Computed values

## MgAg5Ga6 (space group C2/m), neutral Ga vacancy (site 2 of 2), 36-atom cell
HSE06 results
electronic density of states near the Fermi level (within about 0.4 eV): 0.276 states/eV per atom

## K3Na3AsP2H3 (space group R3)
r²SCAN results
computed energy band gap: 1.44 eV

## AuO (space group C2/c), (001) surface, 7.7 Å film
HSE06 results
computed energy band gap: 0.00 eV

## LaFAt2 (space group R3m), Cl-for-At substitution (Cl(At)) (site 1 of 2), substituted fraction x = 1/14
SOGGA results
computed largest energy gap near the Fermi level: 2.094 eV
computed highest occupied to lowest unoccupied eigenvalue gap: 2.094 eV